Simulation summary

Crystal & System & Method & Remark & Transition-state energy E$_{TS}$ referenced to the isolated neutral passivated dangling bond and H$_{2}$S(g) [eV] \\
\hline
silicon dangling bond backed by one germanium, one oxygen and one silicon atom near the interface of HfO$_{2}$/SiO$_{2}$ on Si$_{0.75}$Ge$_{0.25}$(001) strained to the silicon lattice & 0.6 Å into the Si0.75Ge0.25 from interface 1, the upper (001) face of Si0.75Ge0.25 against SiO2, total charge 0, reaction: Si-H + H2S → Si-SH + H2 & r2SCAN meta-GGA & one path at one site in one model; an end point may not be fully relaxed; not checked against measurements & 2.50 \\